| Formula | Symmetry | Case | Theory | Remark | Integrated spin magnetization in the atom's Voronoi volume [electrons] |
|---|---|---|---|---|---|
| diamond cubic Si | Fd-3m | Cd interstitial, charge +1, spin 1/2, about Td symmetry, nucleus: Cd with 10 Si at 2.53 to 2.80 Å, part of the defect and with the most spin | DD-PBE0 on HSE06 geometries | this charge is never the stable one; probably depends on the cell's size | 0.134 |